Q: What does DD-PBE0 on HSE06 geometries give for C on O's site next to Y on Zr's site in monoclinic ZrO2 (P21/c) (charge 0, spin 1/2, on the O site with 3 Zr at a mean 2.09 Å, about C1 symmetry, nucleus: O with 3 Zr at 2.04 to 2.15 Å, 2.74 Å from the atom with the most spin)?
A: The isotropic ¹⁷O hyperfine coupling a is -7.68 MHz, the axial ¹⁷O hyperfine coupling b (A∥ = a + 2b) is -3.94 MHz and the net spin on the atom (in its Voronoi cell) is 0.031 electrons.

Task: estimate the PBEsol on HSE06 geometries result for the Ga-O pair (Ga_Al–Oᵢ) in α-aluminum oxide (R3̄c, no. 167) (charge +1, spin 1/2, about C1 symmetry, nucleus: O with 3 Al at 1.87 to 1.99 Å and 1 Ga at 1.90 Å, 2.36 Å from the atom with the most spin).
Answer: isotropic ¹⁷O hyperfine coupling a -5.76 MHz, axial ¹⁷O hyperfine coupling b (A∥ = a + 2b) -7.21 MHz, quadrupole coupling eQVzz/h of ¹⁷O -2.64 MHz and net spin on the atom (in its Voronoi cell) 0.042 electrons

Task: estimate the PBEsol on HSE06 geometries result for Mg on Hf's site next to N on O's site in HfO2 (Pca21) (charge +2, spin 1/2, on the O site with 3 Hf at a mean 2.10 Å, about C1 symmetry, nucleus: O with 1 N at 1.34 Å, 1 Mg at 2.09 Å and 2 Hf at 2.39 to 2.83 Å, 1.34 Å from the atom with the most spin) (remark: the electron may be partly the host's own).
Answer: isotropic ¹⁷O hyperfine coupling a -10.1 MHz, axial ¹⁷O hyperfine coupling b (A∥ = a + 2b) -35.1 MHz, quadrupole coupling eQVzz/h of ¹⁷O -11.4 MHz and net spin on the atom (in its Voronoi cell) 0.203 electrons

Q: What does PBEsol on HSE06 geometries give for the Mg-vacancy pair (Mg_Hf–v_O) in HfZrO₄ (HZO) (Pc, no. 7) (polar orthorhombic phase, Hf and Zr in alternate (001) planes, charge +1, spin 1/2, on the O site with 2 Hf and 1 Zr at a mean 2.11 Å, about C1 symmetry, nucleus: O with 1 Mg at 2.06 Å, 2 Zr at 2.10 to 2.23 Å and 1 Hf at 2.21 Å, 2.84 Å from the atom with the most spin) (remark: this charge is never the stable one)?
A: The isotropic ¹⁷O hyperfine coupling a is -2.72 MHz, the axial ¹⁷O hyperfine coupling b (A∥ = a + 2b) is -5.43 MHz, the quadrupole coupling eQVzz/h of ¹⁷O is 1.04 MHz and the net spin on the atom (in its Voronoi cell) is 0.033 electrons.

Q: What does PBEsol on HSE06 geometries give for the P-S pair (P_Si–S_O) in α-quartz silicon dioxide (P3₂21, no. 154) (charge 0, spin 1/2, about C1 symmetry, nucleus: O with 2 Si at 1.61 Å, 4.81 Å from the atom with the most spin) (remark: this charge is never the stable one)?
A: The isotropic ¹⁷O hyperfine coupling a is -10.2 MHz, the axial ¹⁷O hyperfine coupling b (A∥ = a + 2b) is -1.75 MHz, the quadrupole coupling eQVzz/h of ¹⁷O is -5.32 MHz and the net spin on the atom (in its Voronoi cell) is 0.018 electrons.